DFT results

With r²SCAN, we obtain for interstitial O near the interface of SiO2 on Si0.75Ge0.25(110) strained to Si (0.3 Å into the Si0.75Ge0.25 from interface 1, bonded to 2 Si at charge 0) (remark: one site in one model; shallow levels aren't counted) a stable charge state across the Si₀.₇₅Ge₀.₂₅ band gap of 0.00 e.